Calculated properties

compound  space group  case  method  remark  result
α-Al2O3  R-3c  Bi on Al's site, charge -1, spin 1/2, about C3 symmetry, nucleus: Al with 6 O at 1.91 to 1.93 Å, 3.12 Å from the atom with the most spin  r2SCAN on HSE06 geometries  -  ²⁷Al quadrupolar coupling constant 1.73 MHz; net spin within the atom's Voronoi cell -0.001 electrons
wurtzite AlN  P63mc  Zn replacing Al next to an Al vacancy, charge 0, spin 1, about Cs symmetry, nucleus: Al with 4 N at 1.87 to 1.88 Å, 3.82 Å from the atom with the most spin, mean of 2 alike  HSE06  the ground state is unsure; may be spin-contaminated  ²⁷Al quadrupolar coupling constant 3.27 MHz; asymmetry parameter η 0.74; net spin within the atom's Voronoi cell 0.001 electrons; l = 0 projected spin population in the atom's PAW sphere -0.003 electrons; atomic p spin population ρ_p (PAW sphere) -0.005 electrons; atomic d spin population ρ_d (PAW sphere) 0.005 electrons